Calculated properties

Compound & Symmetry & Case & Functional & Density [g/cm³] & Mean distance to the nearest neighbour [Å] & Shortest distance from W to another atom [Å] & experiment \\
\hline
WP & Fm-3m & at 2.5 GPa & DFT (PBEsol) & 12.09 & 2.452 & 2.452 & WP (MnP-type, Pnma) at ambient pressure: density 12.3 g/cm³ \\